First-principles data

DFT (PBEsol) gives randomly distributed Si_Lu substitutional defects in lutetium monosilicide (space group Cmcm, #63) (6.2 per 100 lattice sites, or 12% of the Lu sites) (remark: many defects may have changed form on relaxing) a density of 7.89 g/cm³ and a volume change from the perfect crystal with as many sites (uncertain by 0.5 points or more) of -0.9 %.